## LaInS2 [R3m]
r2SCAN+rVV10 results
main component Vzz of the EFG tensor at La: 6.57 ×10²¹ V/m²
(Vxx − Vyy)/Vzz at the La site: 0.00
magnitude of CQ(La): 32.7 MHz
highest NQR transition frequency for La: 7.02 MHz
main component Vzz of the EFG tensor at In: -3.51 ×10²¹ V/m²
(Vxx − Vyy)/Vzz at the In site: 0.00

## BaLa2MgO5 [Immm]
r2SCAN meta-GGA results
mean atomic volume: 15.6 Å3/atom

## C18H12N2O4Zn [P-1]
r2SCAN+rVV10 results
hole density-of-states effective mass: 11 m₀
300 K effective density of valence-band states NV: 8.6e+20 cm^-3
energy spacing of the two uppermost valence bands: 0.00 eV

## Nb4Co5As5 [I-4]
r2SCAN+SOC results
hole-band spin splitting: 0.00 meV
magnitude of the conduction-band spin splitting: 0.00 meV

## Sc2NiCu [P4/mmm]
r2SCAN meta-GGA results
reflectivity at 450 nm: 34 %
reflectivity at 550 nm: 33 %
reflectivity at 633 nm: 37 %
reflectivity at 650 nm: 39 %

## Cs2RbAlAs2 [Ibam]
r2SCAN+rVV10 results
Bader partial charge averaged over Cs sites: 0.69 e
Bader partial charge averaged over Rb sites: 0.70 e
Bader partial charge averaged over Al sites: 1.89 e
Bader partial charge averaged over As sites: -1.99 e

## MgMnV4O12 [C2]
r2SCAN+U results
Mn magnetic moment: 4.10 Bohr magnetons

## Li2In [Cmcm]
r2SCAN meta-GGA results
formation energy: -0.36 eV atom⁻¹